Computed values

[AM05] Sn4Ge4SeSTe6 [P-1, #2] (remark: doubtful: it includes the strain energy of another functional's geometry): ΔE_mix vs. C2/m Sn2Ge2SeTe3 and C2/m Sn2Ge2STe3 = 0.765 meV per atom